crystal; space group; case; theory; remark; result
HfSnS₃Se; Cm; -2.4% uniaxial strain along [010], other dimensions held; r2SCAN+D3(BJ); -; "mean distance to the nearest neighbour 2.544 Å; shortest distance from Se to its first shell of neighbours 2.669 Å; longest distance from Se to its first shell of neighbours 2.671 Å"
Sn3PtS8; P-3m1; -; rSCAN; -; hole mass (harmonic mean over directions) 2.098 m_e
sodium chromium fluoride (NaCrF₆); Fm3̄m; -; BLYP; doubtful: the average over energy may be far from the value at the Fermi level itself, and can even change the other way; density of states within about 0.2 eV of the Fermi level 0.982 states/eV per atom
aluminum titanium oxide (Al₂Ti₂O₇); C2/c; -; TM; -; electron effective mass 2.39 m_e